At the PBEsol level, W₈Co in I4/mmm shows a spin polarisation near the Fermi level of -6.31 %.
According to HSE06, UMn₂Sn₂ in I4/mmm (remark: not the ground state) has a spin polarisation near the Fermi level of 13.75 % and a largest spin moment on one atom of 3.942 μB.
According to GAM, Ta₂WVTe₈ in P3m1 (+1.6% biaxial strain in the (0001) plane) has a spin polarisation near the Fermi level of 10.27 % and a largest spin moment on one atom of 1.357 μB.
According to PBEsol, Ru3CoAgAl4 in Fmm2 has a spin polarisation near the Fermi level of -30.19 % and a largest spin moment on one atom of 1.554 μB.